DFT results

Calculations on interstitial N in the Mo(100) subsurface (least tightly bound of 4 adsorbed N per cell (5.0 per nm²), incorporated at its most favorable site up to 2.15 Å into the slab, with the others kept on the surface) with rev-vdW-DF2 yield a height of N relative to the top atomic plane of the clean surface of -1.35 angstrom, a nearest-neighbor N–Mo distance of 1.96 angstrom, a d(N–N) to the nearest other atom of the adlayer of 3.98 angstrom and a N Bader charge of -1.47 e.
With rev-vdW-DF2, we obtain for the transition state for diffusion of N into the Ni/Si-terminated NiSi(010) surface (axes b < a < c, the most weakly bound atom of an adsorbed layer of 5.2 N atoms/nm² (3 per cell), with the others left on the surface, between its most stable site up to 2.15 Å deep and that 2.15 to 4.3 Å deep) a height of N relative to the top atomic plane of the clean surface of -2.67 angstrom, a nearest-neighbor N–Si distance of 1.77 angstrom, a nearest-neighbor N–Ni distance of 1.89 angstrom, a d(N–N) to the nearest other atom of the adlayer of 4.19 angstrom and a N Bader charge of -1.90 e.
With rev-vdW-DF2, we obtain for the saddle-point configuration for an inward N hop at the Rh(100) surface (N overlayer of 10.4 nm⁻² (6/cell), least-bound adatom between its lowest-energy sites at depth ≤ 2.15 Å and at 2.15–4.3 Å, the rest remaining on the surface) (remark: a whole plane shifted sideways, so it may depend on the slab's size) a height of N relative to the top atomic plane of the clean surface of -0.82 angstrom, a nearest-neighbor N–Rh distance of 1.82 angstrom, a d(N–N) to the nearest other atom of the adlayer of 3.03 angstrom and a N Bader charge of -0.68 e.